Q: What does HSE06 ΔSCF on r2SCAN+rVV10 geometries give for a surface O atom (bonded to H and 2 La, and to Ti of the adsorbate; 0.1 Å above the adsorbate-free surface's top heavy atom) beside the adsorbed product of the step O-Ti(NMe2)3* + H2O → O-Ti(NMe2)2(OH)* + HNMe2 (earlier: Ti(NMe2)4 binds at O-H and loses NMe2 as HNMe2) on hydroxylated hexagonal La2O3(0001), with 10.0 OH per nm² (coverage 0.83 per nm²) (remark: its lab check passed, but had no case like this; one of several forms of this termination; the surface is metastable, as it has a lower form; the product may have lower forms; a little less sure, as it converged slowly)?
A: The core-level O 1s binding energy (from the vacuum level of the adsorbate-free surface, calibrated to one measured line) is 534.68 eV.

Q: What does PBEsol ΔSCF on r2SCAN+rVV10 geometries give for an O atom (bonded to C, and to Si of the surface; one of 2 alike) of intact adsorbed CoCp(CO)2 on pristine β-Si3N4(0001) (areal coverage of 0.67 per square nanometer) (remark: its lab check passed, but had no case like this; the surface is metastable, as it has a lower form)?
A: The core-level O 1s binding energy (from the vacuum level of the adsorbate-free surface, calibrated to one measured line) is 538.00 eV.

Task: estimate the HSE06 ΔSCF on r2SCAN+rVV10 geometries result for a surface O atom (bonded to 3 Cu, and to C of the adsorbate; 0.2 Å below the adsorbate-free surface's top heavy atom) beside intact adsorbed hexafluoroacetylacetone (enol) on clean Cu2O(111) (areal coverage of 0.81 per square nanometer) (remark: its lab check passed, but had no case like this; another termination may be more stable; the surface is metastable, as it has a lower form; includes a rearrangement of the slab; at best metastable, as a reacted form is lower).
Answer: core-level O 1s binding energy (from the vacuum level of the adsorbate-free surface, calibrated to one measured line) 537.25 eV and core-level O 1s binding-energy shift (relative to the substrate's own line) 1.57 eV

Q: What does PBEsol ΔSCF on r2SCAN+rVV10 geometries give for an O atom (bonded to C and Si; one of 2 alike) of intact adsorbed Si(OEt)4 on fluorinated monoclinic HfO2(-111), with 18.3 F per nm² (coverage 0.76 per nm²) (remark: its lab check passed, but had no case like this; the surface is metastable, as it has a lower form; a bond of the surface opens)?
A: The core-level O 1s binding energy (from the vacuum level of the adsorbate-free surface, calibrated to one measured line) is 539.21 eV and the core-level O 1s binding-energy shift (relative to the substrate's own line) is 1.38 eV.

Q: What does r2SCAN ΔSCF on r2SCAN+rVV10 geometries give for an O atom (bonded to C, and to Ga of the surface) of intact adsorbed hexafluoroacetylacetone (enol) on clean GaN(10-10) (areal coverage of 1.01 per square nanometer) (remark: its lab check passed, but had no case like this; at best metastable, as a reacted form is lower)?
A: The core-level O 1s binding energy (from the vacuum level of the adsorbate-free surface, calibrated to one measured line) is 537.17 eV.

Q: What does PBEsol ΔSCF on r2SCAN+rVV10 geometries give for a surface O atom (bonded to Ga and In; 2.8 Å below the adsorbate-free surface's top heavy atom) beside the adsorbed product of the step O-H* + O-AlMe(OiPr)* → (O)2Al(OiPr)* + CH4 (earlier: AlMe2(OiPr) monomer binds at O-H and loses Me as CH4) on amorphous InGaZnO4 with 6.9 OH per nm² (coverage 0.86 per nm²) (remark: its lab check passed, but had no case like this; one small patch, and a learned potential made the glass; the surface is metastable, as it has a lower form; the product may have lower forms)?
A: The core-level O 1s binding energy (from the vacuum level of the adsorbate-free surface, calibrated to one measured line) is 534.35 eV and the core-level O 1s binding-energy shift (relative to the substrate's own line) is -0.30 eV.

Task: estimate the PBEsol ΔSCF on r2SCAN geometries result for an O atom (bonded to 3 Zr at 2.04 to 2.16 Å; 4.5 Å into the amorphous ZrO2 from the electrode's outer plane) in a stack of Pt/a-ZrO2/Pt junction with (111)-oriented electrodes (remark: atoms' shifts narrowly missed their lab check; one small model of the interface; the oxide's binding energies are probably too high).
Answer: core-level O 1s binding energy (from the Fermi level, calibrated to one measured line) 529.46 eV

Task: estimate the HSE06 ΔSCF on r2SCAN+rVV10 geometries result for a surface O atom (bonded to Si, and to Ru of the adsorbate; 0.5 Å below the adsorbate-free surface's top heavy atom; one of 2 alike) beside the adsorbed product of the step O-H* + O-Ru(C5H5)* → (O)2Ru* + CpH (earlier: RuCp2 binds at O-H and loses Cp as CpH) on OH-terminated amorphous SiO2 (4.1 OH nm⁻²) (areal coverage of 0.69 per square nanometer) (remark: its lab check passed, but had no case like this; one small patch, and a learned potential made the glass; the surface is metastable, as it has a lower form; the product may have lower forms).
Answer: core-level O 1s binding energy (from the vacuum level of the adsorbate-free surface, calibrated to one measured line) 536.97 eV and core-level O 1s binding-energy shift (relative to the substrate's own line) -1.20 eV

Task: estimate the HSE06 ΔSCF on r2SCAN+rVV10 geometries result for an O atom (in C3H7O; bonded to C, and to Ti of the surface) of the adsorbed product of the step Ti(OiPr)4 → Ti(OiPr)3* + OiPr* on bare anatase TiO2(101) (coverage 0.86 per nm²) (remark: its lab check passed, but had no case like this; the product may have lower forms).
Answer: core-level O 1s binding energy (from the vacuum level of the adsorbate-free surface, calibrated to one measured line) 536.36 eV and core-level O 1s binding-energy shift (relative to the substrate's own line) 0.71 eV

Q: What does HSE06 ΔSCF on r2SCAN+rVV10 geometries give for a surface O atom (bonded to Si, and to Si of the adsorbate; level with the adsorbate-free surface's top heavy atom) beside the adsorbed product of the step O-H* + SiH2(NEt2)2 → O-SiH2(NEt2)* + HNEt2 on Si(100)-(2×1) with every dimer capped by one OH and one H, the OH groups aligned on one side of the row (areal coverage of 0.85 per square nanometer) (remark: its lab check passed, but had no case like this; the surface is metastable, as it has a lower form; the product may have lower forms)?
A: The core-level O 1s binding energy (from the vacuum level of the adsorbate-free surface, calibrated to one measured line) is 536.13 eV.

Task: estimate the r2SCAN ΔSCF on r2SCAN+rVV10 geometries result for a surface O atom (bonded to H and Zn, and to Zn of the adsorbate; accepting an H bond from O; 0.1 Å above the adsorbate-free surface's top heavy atom) beside the adsorbed product of the step O-H* + ZnEt2 → O-ZnEt* + C2H6 on hydroxylated w-ZnO(10-10), 3.0 OH_t + 3.0 OH_b + 3.0 H2O per nm² (areal coverage of 0.75 per square nanometer) (remark: its lab check passed, but had no case like this; the product may have lower forms).
Answer: core-level O 1s binding energy (from the vacuum level of the adsorbate-free surface, calibrated to one measured line) 536.90 eV, core-level O 1s binding-energy shift (relative to the substrate's own line) 1.95 eV, initial-state part of the O 1s shift (relative to the substrate's own line) 0.67 eV and final-state (screening) part of the O 1s shift (relative to the substrate's own line) 1.28 eV

Task: estimate the r2SCAN ΔSCF on r2SCAN+rVV10 geometries result for an O atom (bonded to C; O-C 1.17 Å; one of 6 alike) of intact adsorbed Co2(CO)8 on clean Cu(111) surface (areal coverage of 1.14 per square nanometer) (remark: its lab check passed, but had no case like this; at best metastable, as a reacted form is lower).
Answer: core-level O 1s binding energy (from the Fermi level, calibrated to one measured line) 531.58 eV

Task: estimate the PBEsol ΔSCF on r2SCAN+rVV10 geometries result for a surface O atom (bonded to 2 H and Ta; donating an H bond to Br; 2.0 Å below the adsorbate-free surface's top heavy atom) beside reacted HBr (split into Br (on Ta) and H (on O)) on OH-terminated amorphous Ta2O5 (4.7 OH nm⁻²) (areal coverage of 0.79 per square nanometer) (remark: its lab check passed, but had no case like this; one small patch, and a learned potential made the glass; the surface is metastable, as it has a lower form; other products may be lower).
Answer: core-level O 1s binding energy (from the vacuum level of the adsorbate-free surface, calibrated to one measured line) 538.50 eV and core-level O 1s binding-energy shift (relative to the substrate's own line) 3.16 eV

Task: estimate the r2SCAN ΔSCF on r2SCAN+rVV10 geometries result for a surface O atom (bonded to 2 Al, and to Sb of the adsorbate; accepting an H bond from O; 0.1 Å above the adsorbate-free surface's top heavy atom) beside the adsorbed product of the step O-H* + Sb(NMe2)3 → O-Sb(NMe2)2* + HNMe2 on hydroxyl-terminated α-Al2O3(0001) at a bridging OH coverage of 15.3 nm⁻² (areal coverage of 0.73 per square nanometer) (remark: its lab check passed, but had no case like this; the product may have lower forms; less sure, as electrons probably drifted into a level that the hole pulls down).
Answer: core-level O 1s binding energy (from the vacuum level of the adsorbate-free surface, calibrated to one measured line) 534.43 eV, core-level O 1s binding-energy shift (relative to the substrate's own line) 0.19 eV and final-state (screening) part of the O 1s shift (relative to the substrate's own line) -0.28 eV

Task: estimate the HSE06 ΔSCF on r2SCAN+rVV10 geometries result for a surface O atom (bonded to 2 Zr, and to Hf of the adsorbate; 0.7 Å below the adsorbate-free surface's top heavy atom) beside the adsorbed product of the step O-Hf(C5H5)(NMe2)2* + H2O → O-Hf(C5H5)(NMe2)(OH)* + HNMe2 (earlier: HfCp(NMe2)3 binds at O-H and loses NMe2 as HNMe2) on hydroxylated (001) face of monoclinic-phase ZrO2 bearing 7.5 bridging OH groups per square nanometer (areal coverage of 0.93 per square nanometer) (remark: its lab check passed, but had no case like this; the product may have lower forms).
Answer: core-level O 1s binding energy (from the vacuum level of the adsorbate-free surface, calibrated to one measured line) 534.63 eV and core-level O 1s binding-energy shift (relative to the substrate's own line) -0.42 eV

Q: What does PBEsol ΔSCF on r2SCAN+rVV10 geometries give for an O atom (bonded to H and C; donating an H bond to O) of intact adsorbed acetylacetone (enol) on pristine β-Ga2O3(010) (areal coverage of 0.73 per square nanometer) (remark: its lab check passed, but had no case like this; the surface is metastable, as it has a lower form; at best metastable, as a reacted form is lower; a bond of the surface opens)?
A: The core-level O 1s binding energy (from the vacuum level of the adsorbate-free surface, calibrated to one measured line) is 537.40 eV and the core-level O 1s binding-energy shift (relative to the substrate's own line) is 0.97 eV.

Task: estimate the RPBE ΔSCF on r2SCAN+rVV10 geometries result for an O atom (in C5O5W; bonded to C; O-C 1.17 Å; one of 2 alike) of the adsorbed product of the step W(CO)6 → W(CO)5* + CO* on clean Ir(111) surface (areal coverage of 0.98 per square nanometer) (remark: its lab check passed, but had no case like this; the product may have lower forms).
Answer: core-level O 1s binding energy (from the Fermi level, calibrated to one measured line) 530.82 eV

Task: estimate the PBEsol ΔSCF on r2SCAN+rVV10 geometries result for a surface O atom (bonded to H and In, and to Mg of the adsorbate; 0.7 Å above the adsorbate-free surface's top heavy atom) beside the adsorbed product of the step O-H* + MgCp2 → O-Mg(C5H5)* + CpH on hydroxylated bixbyite In2O3(111), with 3.4 bridging OH per nm² (coverage 0.56 per nm²) (remark: its lab check passed, but had no case like this; the product may have lower forms).
Answer: core-level O 1s binding energy (from the vacuum level of the adsorbate-free surface, calibrated to one measured line) 535.81 eV and core-level O 1s binding-energy shift (relative to the substrate's own line) 1.75 eV

Q: What does RPBE ΔSCF on r2SCAN+rVV10 geometries give for a surface O atom (bonded to 3 Ru, and to Hf of the adsorbate; 0.1 Å above the adsorbate-free surface's top heavy atom) beside intact adsorbed Hf(NEt2)4 on (0001) face of ruthenium with 25% of its hcp hollows filled by oxygen in a 2×2 superstructure (areal coverage of 0.57 per square nanometer) (remark: its lab check passed, but had no case like this)?
A: The core-level O 1s binding energy (from the Fermi level, calibrated to one measured line) is 530.46 eV.

Q: What does r2SCAN ΔSCF on r2SCAN+rVV10 geometries give for an O atom (in C12H9Co2O6; bonded to C; O-C 1.17 Å; one of 4 alike) of reacted dicobalt hexacarbonyl tert-butylacetylene (split into C12H9Co2O6 (on Pt) and H (on Pt)) on clean Pt(111) surface (areal coverage of 0.94 per square nanometer) (remark: its lab check passed, but had no case like this; other products may be lower)?
A: The core-level O 1s binding energy (from the Fermi level, calibrated to one measured line) is 531.02 eV.

Q: What does r2SCAN ΔSCF give for an O atom (bonded to 3 Al at 1.80 to 1.82 Å; 5.2 Å from the defect's centre; 3.8 Å into the amorphous Al2O3 from the electrode's outer plane) at an O vacancy (2.0 Å into the amorphous Al2O3 from the electrode's outer plane) in a stack of amorphous Al2O3 sandwiched between TaN(001) electrodes with 4.8 additional O atoms/nm² (remark: atoms' shifts narrowly missed their lab check; one small model of the interface; the stack has a lower, rebuilt form; includes a wider rearrangement of the stack; the oxide's binding energies are probably too high)?
A: The core-level O 1s binding energy (from the Fermi level, calibrated to one measured line) is 532.42 eV.

Q: What does HSE06 ΔSCF on r2SCAN+rVV10 geometries give for a surface O atom (bonded to 3 Y, and to Zn of the adsorbate; 0.4 Å below the adsorbate-free surface's top heavy atom) beside the adsorbed product of the step O-H* + ZnEt2 → O-ZnEt* + C2H6 on hydroxylated bixbyite Y2O3(111) substrate with 3.1 × 10¹⁴ bridging OH groups/cm² (areal coverage of 0.52 per square nanometer) (remark: its lab check passed, but had no case like this; the product may have lower forms)?
A: The core-level O 1s binding energy (from the vacuum level of the adsorbate-free surface, calibrated to one measured line) is 532.89 eV and the core-level O 1s binding-energy shift (relative to the substrate's own line) is 0.09 eV.

Q: What does r2SCAN ΔSCF on r2SCAN+rVV10 geometries give for an O atom (in C6O5W; bonded to C; O-C 1.14 Å) of reacted W(CO)6 (split into C6O5W (on Si and Ti) and O (on Si and Ti)) on bare C54-TiSi2(001) (coverage 0.64 per nm²) (remark: its lab check passed, but had no case like this; the thin slab distorts; the surface is metastable, as it has a lower form; other products may be lower)?
A: The core-level O 1s binding energy (from the Fermi level, calibrated to one measured line) is 533.33 eV.

Task: estimate the PBEsol ΔSCF on r2SCAN geometries result for an O atom (bonded to 1 Hf at 1.98 Å and 1 Zr at 1.99 Å with an angle of 153°; 2.8 Å from the defect's centre; 4.2 Å into the orthorhombic Hf0.5Zr0.5O2 from the electrode's outer plane that the polarization points away from) at N on O's site (1.8 Å into the orthorhombic Hf0.5Zr0.5O2 from the electrode's outer plane that the polarization points away from) in a stack of orthorhombic Hf0.5Zr0.5O2 between W(001) electrodes (remark: atoms' shifts narrowly missed their lab check; one small model of the interface; the oxide's binding energies are probably too high).
Answer: core-level O 1s binding energy (from the Fermi level, calibrated to one measured line) 530.28 eV

Task: estimate the r2SCAN ΔSCF on r2SCAN+rVV10 geometries result for an O atom (in OS; bonded to S, and to Ti of the surface) of reacted SOCl2 (split into OS (on Ti) and 2 × Cl (on Ti)) on clean TiN(100) (areal coverage of 0.86 per square nanometer) (remark: its lab check passed, but had no case like this; other products may be lower).
Answer: core-level O 1s binding energy (from the Fermi level, calibrated to one measured line) 530.54 eV

Q: What does r2SCAN ΔSCF on r2SCAN+rVV10 geometries give for an O atom (in O2; bonded to O, and to Ge of the surface; one of 2 alike) of reacted O2 (inserted into a surface Ge-Ge bond) on 2×1-reconstructed Ge(100) slab with both atoms of every dimer singly H-terminated (areal coverage of 0.78 per square nanometer) (remark: other products may be lower; less sure, as electrons probably drifted into a level that the hole pulls down)?
A: The core-level O 1s binding energy (from the vacuum level of the adsorbate-free surface, calibrated to one measured line) is 535.88 eV.